First-principles data

Task: estimate the r2SCAN shifted to the HSE06 gap result for Al1 Cr2 S6 Sc1 (R3).
Answer: refractive index in the long-wavelength limit 2.91, high-frequency dielectric constant 8.47, real refractive index (589 nm) 3.67, birefringence in the long-wavelength limit 0.073, birefringence value (Δn) at λ = 589 nm 0.017 and absorption threshold for vertical transitions at α = 1 μm⁻¹ 2.01 eV